Ba2CdAs2 (Cmc21, no. 36) by HSE06 with spin-orbit coupling -> calculated energy band gap 0.97 eV
Al2GeTe (Pmc21, no. 26) by HSE06 -> calculated energy band gap 1.31 eV
ordered Cd0.8Zn0.2Se (R3m, no. 160) by r2SCAN+rVV10 -> hydrogenic donor ionization energy ED 14.0 meV, hydrogenic donor radius 51.5 Å, static permittivity εs in the screened Coulomb potential of a point charge 10.0
Ca3AsP2 (P-62m, no. 189) by r2SCAN -> optical dielectric constant calculated with r2SCAN 7.65
Ta2PdS6 (C2/m) by optB86b-vdW -> net magnetization 0.00 μ_B/atom
Sc4O (Cmce, no. 64) by r2SCAN (remark: the magnetic order is undecided) -> net magnetization 0.50 μ_B/atom
Ti3Ta2B6 (010) (Cmmm, no. 65) by r2SCAN -> specific surface energy 3.23 J/m^2
CuInW2O8 (C2/c, no. 15) by HSE06 with spin-orbit coupling where it matters, at 300 K -> conduction-band DOS effective mass from HSE06 4.05 m₀
Dy2Mo3O12 (P-421m) by HSE06 -> mean atomic volume 16.9 Å3/atom
Zn3BeTe4 (I-42m, no. 121) by r2SCAN+rVV10 -> calculated energy band gap 2.29 eV
Cu2ZnSiTe2Se2 (C2, no. 5), carriers: holes by HSE06 with spin-orbit coupling where it matters, averaged at 300 K, over all directions -> HSE06 mean hole effective mass mh* 0.39 m₀
Hf4NbN4 (310) (I4/m, no. 87) by r2SCAN (remark: on (310), with the saddle 0.28 eV below the gas) -> r2SCAN NH3(g) dissociative chemisorption barrier 0.00 eV
BaSnS3 (Pnma, no. 62) by the study of doping limits (r2SCAN, against HSE06's band edges) -> n-type Fermi-level limit below EC -0.223 eV, p-type dopability limit above the valence band edge 0.38 eV
Mg3Pt5 (Cmmm, no. 65) by r2SCAN+rVV10 -> mean atomic volume 15.2 Å3/atom
Sr24Sb8(BTeO2)(BO3)7 (Amm2, no. 38) by r2SCANh -> calculated band-gap energy (incl. SOC) 2.73 eV, density ρ 4.33 g cm⁻³, decomposition energy ΔEd (compound minus competing phases) 73 meV/atom
Ba2SnTe3 (C2/c) by r2SCAN+rVV10 -> mean atomic volume 40.2 Å3/atom
Zr2Co17 (R-3m), (11-20) surface by r2SCAN -> specific surface energy 2.35 J/m^2
Ba2Ag2Te3 (C2/m) by r2SCAN (remark: another defect is cheaper) -> formation energy of the most stable exchange antisite pair 1.43 eV
Ca2GeO4 (Pnma) by r2SCAN -> high-frequency dielectric constant ε∞ 3.00, frequency of the softest optical mode at the Brillouin-zone center 69 cm⁻¹, maximum zone-center phonon frequency with LO-TO splitting 810 cm⁻¹
Mg8FeIr7F48 (R-3) by HSE06 -> calculated energy band gap 0.00 eV
Cd3ZnS4 (P-43m) by r2SCAN+rVV10 -> density ρ 4.70 g cm⁻³, decomposition energy ΔEd (compound minus competing phases) 12 meV/atom, cohesive energy 3.06 eV/atom
Hf6Pb2Si (P-62m, no. 189) by r2SCAN -> net magnetization 0.00 μ_B/atom
Ba17MnCr12S36 (P1, no. 1) by HSE06 -> mean atomic volume 23.7 Å3/atom
Mo2CoB2 (013) (Immm, no. 71), nonmagnetic calculation by r2SCAN -> specific surface energy 3.42 J/m^2